Simulation summary

Crystal & System & Functional & Remark & (2+/+) CTL above the VBM [eV] & (2+/+) CTL below the CBM [eV] \\
\hline
ferroelectric orthorhombic HfO$_2$ & La$_\text{Hf}$, μ$_{tot}$(q = +2) = 3 μB, μ$_{tot}$(q = +1) = 2 μB & HSE & the same atoms are lower as another defect; the spin is unsure; the host itself traps this carrier about as well & 0.39 & 5.70 \\